DFT results

Q: What does DD-PBE0 on HSE06 geometries give for an Ir substitutional on Ga (IrGa) in GaN (charge 0, spin 1, about Cs symmetry, nucleus: Ga with 4 N at 1.93 to 1.95 Å, 3.15 Å from the atom with the most spin, mean of 2 alike) (remark: the isotropic part lacks core polarization)?
A: The ⁶⁹Ga isotropic hyperfine coupling is 9.67 MHz and the axial hyperfine coupling constant b of ⁶⁹Ga (with A∥ = a + 2b) is -1.16 MHz.